Calculated properties

Crystal & Case & Method & Remark & Result \\
\hline
gaseous AlCl(NEtMe) & name: chloro(ethylmethylamido)aluminium & binary-encounter-Bethe (BEB) theory on G0W0 levels//ωB97X-D3(BJ) & this method missed its lab check & peak total electron-impact ionization cross section 18.1 Å² \\
gaseous SbO(OH) & name: hydroxooxoantimony & binary-encounter-Bethe (BEB) theory on Hartree-Fock orbitals with an ωB97M-V threshold & this method missed its lab check & peak total electron-impact ionization cross section 7.13 Å² \\
gaseous InCl(NH3) & name: amminechloroindium & binary-encounter-Bethe (BEB) theory on Hartree-Fock orbitals with an ωB97M-V threshold & this method missed its lab check & peak total electron-impact ionization cross section 10.8 Å² \\
gaseous Hf(NH2)3(NMe2) & name: triamido(dimethylamido)hafnium & binary-encounter-Bethe (BEB) theory on G0W0 levels//ωB97X-D3(BJ) & not checked against measurements & peak total electron-impact ionization cross section 22.8 Å²; electron energy at the peak of the ionization cross section 73 eV \\
gaseous W(CO)(NH3) & name: ammine(carbonyl)tungsten & binary-encounter-Bethe (BEB) theory on G0W0 levels//ωB97X-D3(BJ) & not checked against measurements & peak total electron-impact ionization cross section 15.5 Å²; electron energy at the peak of the ionization cross section 60 eV \\
gaseous GaBr3(thf) & name: tribromo(tetrahydrofuran)gallium & binary-encounter-Bethe (BEB) theory on Hartree-Fock orbitals with an ωB97M-V threshold & this method missed its lab check & peak total electron-impact ionization cross section 24.6 Å² \\
gaseous AlCl(NEt2) & name: chloro(diethylamido)aluminium & binary-encounter-Bethe (BEB) theory on G0W0 levels//ωB97X-D3(BJ) & this method missed its lab check & peak total electron-impact ionization cross section 20.9 Å² \\
gaseous Se(OiPr)2 & name: diisopropoxoselenium & binary-encounter-Bethe (BEB) theory on Hartree-Fock orbitals with an ωB97M-V threshold & this method missed its lab check & peak total electron-impact ionization cross section 22.1 Å² \\
gaseous GaF3(OMe2) & name: (dimethyl ether)trifluorogallium & binary-encounter-Bethe (BEB) theory on Hartree-Fock orbitals with an ωB97M-V threshold & this method missed its lab check & peak total electron-impact ionization cross section 11.5 Å² \\
gaseous CHClI2 & name: chlorodiiodomethane & binary-encounter-Bethe (BEB) theory on Hartree-Fock orbitals with an ωB97M-V threshold & this method missed its lab check & peak total electron-impact ionization cross section 15.3 Å² \\
gaseous PhEt & name: ethylbenzene & binary-encounter-Bethe (BEB) theory on G0W0 levels//ωB97X-D3(BJ) & this method missed its lab check & peak total electron-impact ionization cross section 20.2 Å² \\
gaseous GeMeF & name: fluoro(methyl)germanium & binary-encounter-Bethe (BEB) theory on G0W0 levels//ωB97X-D3(BJ) & this method missed its lab check & peak total electron-impact ionization cross section 7.67 Å² \\
gaseous HfI4 & name: hafnium tetraiodide & binary-encounter-Bethe (BEB) theory on G0W0 levels//ωB97X-D3(BJ) & not checked against measurements & peak total electron-impact ionization cross section 26.3 Å²; electron energy at the peak of the ionization cross section 54 eV \\
gaseous SiH3(OMe) & name: methoxysilane & binary-encounter-Bethe (BEB) theory on G0W0 levels//ωB97X-D3(BJ) & this method missed its lab check & peak total electron-impact ionization cross section 8.86 Å² \\
gaseous InMe2(NMe3) & name: dimethyl(trimethylamine)indium & binary-encounter-Bethe (BEB) theory on G0W0 levels//ωB97X-D3(BJ) & this method missed its lab check & peak total electron-impact ionization cross section 23.6 Å² \\
gaseous SnMe2I2 & name: diiododimethyltin & binary-encounter-Bethe (BEB) theory on Hartree-Fock orbitals with an ωB97M-V threshold & this method missed its lab check & peak total electron-impact ionization cross section 19.9 Å² \\
gaseous IrH2F & name: fluorodihydridoiridium & binary-encounter-Bethe (BEB) theory on G0W0 levels//ωB97X-D3(BJ) & not checked against measurements & peak total electron-impact ionization cross section 8.82 Å²; electron energy at the peak of the ionization cross section 80 eV \\
gaseous ScCp2H & name: bis(cyclopentadienyl)hydridoscandium & binary-encounter-Bethe (BEB) theory on G0W0 levels//ωB97X-D3(BJ) & not checked against measurements & peak total electron-impact ionization cross section 28.5 Å²; electron energy at the peak of the ionization cross section 70 eV \\
gaseous ZnMe2(NCMe) & name: (acetonitrile)dimethylzinc & binary-encounter-Bethe (BEB) theory on G0W0 levels//ωB97X-D3(BJ) & this method missed its lab check & peak total electron-impact ionization cross section 16.5 Å² \\
gaseous Ni(CO)3(N2) & name: tricarbonyl(dinitrogen)nickel & binary-encounter-Bethe (BEB) theory on G0W0 levels//ωB97X-D3(BJ) & not checked against measurements & peak total electron-impact ionization cross section 15.9 Å²; electron energy at the peak of the ionization cross section 102 eV \\
gaseous NiH(dmap) & name: (1-dimethylamino-2-propoxo)hydridonickel & binary-encounter-Bethe (BEB) theory on G0W0 levels//ωB97X-D3(BJ) & not checked against measurements & peak total electron-impact ionization cross section 21.5 Å²; electron energy at the peak of the ionization cross section 86 eV \\
gaseous BCl(OEt) & name: chloro(ethoxo)boron & binary-encounter-Bethe (BEB) theory on G0W0 levels//ωB97X-D3(BJ) & this method missed its lab check & peak total electron-impact ionization cross section 12.4 Å² \\
gaseous SnF2(OH) & name: difluoro(hydroxo)tin & binary-encounter-Bethe (BEB) theory on Hartree-Fock orbitals with an ωB97M-V threshold & this method missed its lab check & peak total electron-impact ionization cross section 6.54 Å² \\
gaseous Zn(OSiMe3)2 & name: bis(trimethylsiloxo)zinc & binary-encounter-Bethe (BEB) theory on Hartree-Fock orbitals with an ωB97M-V threshold & this method missed its lab check & peak total electron-impact ionization cross section 27.9 Å² \\
gaseous Sb(OH) & name: hydroxoantimony & binary-encounter-Bethe (BEB) theory on Hartree-Fock orbitals with an ωB97M-V threshold & this method missed its lab check & peak total electron-impact ionization cross section 6.39 Å² \\
gaseous BCl2(hmds) & name: (bis(trimethylsilyl)amino)dichloroborane & binary-encounter-Bethe (BEB) theory on G0W0 levels//ωB97X-D3(BJ) & this method missed its lab check & peak total electron-impact ionization cross section 36.4 Å² \\
gaseous Sr(C5Me5) & name: (pentamethylcyclopentadienyl)strontium & binary-encounter-Bethe (BEB) theory on G0W0 levels//ωB97X-D3(BJ) & this method missed its lab check & peak total electron-impact ionization cross section 32.7 Å² \\
gaseous AsMe2(SiMe3) & name: dimethyl(trimethylsilyl)arsine & binary-encounter-Bethe (BEB) theory on G0W0 levels//ωB97X-D3(BJ) & this method missed its lab check & peak total electron-impact ionization cross section 24.6 Å² \\
gaseous SiF3(NH2) & name: aminotrifluorosilane & binary-encounter-Bethe (BEB) theory on Hartree-Fock orbitals with an ωB97M-V threshold & this method missed its lab check & peak total electron-impact ionization cross section 7.06 Å² \\
gaseous PbMe2 & name: dimethyllead & binary-encounter-Bethe (BEB) theory on G0W0 levels//ωB97X-D3(BJ) & this method missed its lab check; too low, as an outer core shell is left out & peak total electron-impact ionization cross section 11.8 Å² \\
gaseous W(NH2)3 & name: triamidotungsten & binary-encounter-Bethe (BEB) theory on G0W0 levels//ωB97X-D3(BJ) & not checked against measurements & peak total electron-impact ionization cross section 15.9 Å²; electron energy at the peak of the ionization cross section 69 eV \\
gaseous RhF6 & name: rhodium hexafluoride & binary-encounter-Bethe (BEB) theory on G0W0 levels//ωB97X-D3(BJ) & not checked against measurements & peak total electron-impact ionization cross section 11.6 Å²; electron energy at the peak of the ionization cross section 118 eV \\